Calculations on a neutral Y atom on Al's site in clean AlN (10-10) (1.23 nm² supercell) with r²SCAN+rVV10 yield an average Y–host bond length in the topmost atomic layer of 2.36 angstrom, an average Y–host bond length for Y in the second atomic layer of 2.35 angstrom, a mean Y-host bond length in the third subsurface layer of 2.32 angstrom and a mean bond length ⟨d(Y–host)⟩ for Y at a site in the 6th atomic layer of 2.32 angstrom.